formula; symmetry; system; functional; mean distance to the nearest neighbour [Å]; distance between the film's outermost nuclei [Å]; shortest distance between two atoms [Å]
hafnium titanate; C2, monoclinic; (100) surface plane, slab thickness = 9.7 Å; PBEsol; 1.882; 9.123; 1.790
TiVGeSi3; C2; (100) surface, 8.3 Å film; PBE; 2.489; 6.530; 2.434